Computed values

Al(110) surface carrying 13.3 adsorbed fluorine atoms per nm², with no termination before adsorption, in-plane supercell area: 0.90 nm2
functional: r2SCAN+rVV10
remark: a rebuilt layer, which a real surface needn't reach; from a provisional projection
mean ICOHP of the intact back bonds to Al before the modification (surface Al bonded to 1 F of the added atoms): -1.87 eV
mean ICOHP of the intact back bonds to Al after the modification (surface Al bonded to 1 F of the added atoms): -2.32 eV